First-principles data

| crystal | method | log10 of the holes per cm³ | log10 of the compensating charge per cm³ | supersaturation [eV] |
|---|---|---|---|---|
| 3C-SiC grown at T = 1900 °C with anion share 1 and doped with Al to a concentration of 10^17 cm^-3 | VASP (PBEsol) | 16.98 | 14.93 | -1.70 |